Ag2Al5 [R-3m], (10-14) surface by r²SCAN → surface energy σ 0.85 J/m2
orthorhombic SiS2 [Ibam], (100) surface by r²SCAN → surface energy σ 0.03 J/m2